First-principles data

When Ag3Te (P63/mmc) is calculated with AM05, the DOS near E_F (about ±0.2 eV) is 0.187 states/eV per atom.
When a neutral Sn self-interstitial (Sn_i) in ScZrSnC (P-6m2) (32-atom supercell) is calculated with revTPSS, the DOS near E_F (about ±0.4 eV) is 0.353 states/eV per atom.